Br-substituted SrO-terminated tetragonal SrTiO3(001), initially bare, with 5.0 O per nm² each swapped for 2 Br, 1.21 nm² slab cell
functional: r²SCAN+rVV10
remark: a rebuilt layer, which a real surface needn't reach
initial-state mean Bader charge of the surface strontium atoms that go on to bond 4 added Br: 1.61 e
mean atoms-in-molecules (AIM) Bader charge after the modification for surface Sr having 4 added Br in its coordination shell: 1.58 e
starting mean length of the surviving Sr–O back bonds at surface Sr to which 4 added Br will be bonded: 2.649 Å
avg. Sr-O back bond length, modified surface, intact bonds, surface Sr with 4 added Br: 2.621 Å

(001)-oriented anatase-phase TiO2 with HCl adsorbed on its previously bare surface at an areal density of 1.6 nm⁻², 1.28 nm² slab cell
functional: r²SCAN+rVV10
remark: a rebuilt layer, which a real surface needn't reach; the starting surface has a lower form
initial-state mean Bader charge of the surface titanium atoms that go on to bond 1 added Cl: 2.29 e
mean atoms-in-molecules (AIM) Bader charge after the modification for surface Ti having 1 added Cl in its coordination shell: 2.26 e
starting mean length of the surviving Ti–O back bonds at surface Ti to which 1 added Cl will be bonded: 1.884 Å
avg. Ti-O back bond length, modified surface, intact bonds, surface Ti with 1 added Cl: 1.909 Å

NH2-functionalized reconstructed α-cristobalite SiO2(101) after adsorbing 3.7 HCl per square nanometre, 1.63 nm² slab cell
functional: r²SCAN+rVV10
remark: the surface is metastable, as it has a lower form
mean Bader charge before the modification, lifted surface N bonded to 2 H of the added atoms: -1.61 e
mean Bader charge on the modified surface, lifted N bonded to 2 added H: -1.11 e

AlN(0001) with every outermost Al singly capped (NH2:NH3 = 3:1), after adsorptive uptake of 6.0 HCl nm⁻², 1.00 nm² slab cell
functional: r²SCAN+rVV10
remark: the polar slab has an unscreened field
mean Bader charge before the modification, lifted surface N bonded to 1 H of the added atoms: -1.44 e
mean Bader charge on the modified surface, lifted N bonded to 1 added H: -1.14 e

O-adsorbed Nb(110) (θ = 4.3 O/nm², initially adsorbate-free surface), 0.92 nm² slab cell
functional: r²SCAN+rVV10
initial-state mean Bader charge of the surface niobium atoms that go on to bond 1 added O: -0.10 e
mean atoms-in-molecules (AIM) Bader charge after the modification for surface Nb having 1 added O in its coordination shell: 0.24 e
mean d(Nb–Nb) of intact back bonds, pre-modification, surface Nb receiving 1 added O: 2.827 Å
mean d(Nb–Nb) of intact back bonds, post-modification, surface Nb with 1 added O: 2.830 Å

4H polytype SiC(11-20), adsorbed F coverage 22.4 nm⁻² on the initially clean surface, 1.07 nm² slab cell
functional: r²SCAN+rVV10
remark: a rebuilt layer, which a real surface needn't reach
mean Bader charge before the modification, lifted surface Si bonded to 3 F of the added atoms: 2.76 e
mean Bader charge on the modified surface, lifted Si bonded to 3 added F: 3.28 e
average length on the unmodified surface of the back bonds to C that stay intact, for surface Si later lifted and bonded to 3 added F: 1.764 Å
average post-modification Si–C bond distance over the unbroken backbonds of lifted surface Si coordinated to 3 added F: 1.876 Å

initially bare α-MoO3(010), after replacing 0.8 O per nm² by S, 1.29 nm² cell
functional: r²SCAN+rVV10
remark: the slab may be too thin
initial-state mean Bader charge of the surface molybdenum atoms that go on to bond 1 added S: 2.80 e
mean atoms-in-molecules (AIM) Bader charge after the modification for surface Mo having 1 added S in its coordination shell: 2.46 e
starting mean length of the surviving Mo–O back bonds at surface Mo to which 1 added S will be bonded: 1.952 Å
avg. Mo-O back bond length, modified surface, intact bonds, surface Mo with 1 added S: 1.952 Å

reconstructed clean C54-TiSi2(001) after adsorption of 15.3 O per nm², 1.57 nm² slab cell
functional: r²SCAN+rVV10
remark: a rebuilt layer, which a real surface needn't reach
mean Bader charge before the modification, lifted surface Ti bonded to 3 O of the added atoms: 1.26 e
mean Bader charge on the modified surface, lifted Ti bonded to 3 added O: 2.02 e
average length on the unmodified surface of the back bonds to Si that stay intact, for surface Ti later lifted and bonded to 3 added O: 2.698 Å
average post-modification Ti–Si bond distance over the unbroken backbonds of lifted surface Ti coordinated to 3 added O: 2.738 Å

initially pristine α-Al2O3(1-102) after substitution of 2 Cl for each of 6.6 O atoms per nm², 1.22 nm² slab cell
functional: r²SCAN+rVV10
remark: a rebuilt layer, which a real surface needn't reach
mean Bader charge before the modification, lifted surface Al bonded to 4 Cl of the added atoms: 2.58 e
mean Bader charge on the modified surface, lifted Al bonded to 4 added Cl: 2.50 e
average length on the unmodified surface of the back bonds to O that stay intact, for surface Al later lifted and bonded to 4 added Cl: 1.891 Å
average post-modification Al–O bond distance over the unbroken backbonds of lifted surface Al coordinated to 4 added Cl: 1.930 Å

Ge(100)-(2×1) with one OH and one H on each dimer, all OH on the same side of the dimer row, after replacing 1.6 OH per nm² by Cl, 1.28 nm² slab cell
functional: r²SCAN+rVV10
initial-state mean Bader charge of the surface germanium atoms that go on to bond 1 added Cl: 0.48 e
mean atoms-in-molecules (AIM) Bader charge after the modification for surface Ge having 1 added Cl in its coordination shell: 0.46 e
mean d(Ge–Ge) of intact back bonds, pre-modification, surface Ge receiving 1 added Cl: 2.469 Å
mean d(Ge–Ge) of intact back bonds, post-modification, surface Ge with 1 added Cl: 2.474 Å

(10-10) face of GaN, capped with one F per top-layer Ga and one H per top-layer N, after adsorbing 4.1 HF per nm², 0.99 nm² slab cell
functional: r²SCAN+rVV10
remark: a rebuilt layer, which a real surface needn't reach
mean Bader charge before the modification, lifted surface Ga bonded to 3 F of the added atoms: 1.80 e
mean Bader charge on the modified surface, lifted Ga bonded to 3 added F: 2.09 e
average length on the unmodified surface of the back bonds to N that stay intact, for surface Ga later lifted and bonded to 3 added F: 1.939 Å
average post-modification Ga–N bond distance over the unbroken backbonds of lifted surface Ga coordinated to 3 added F: 1.848 Å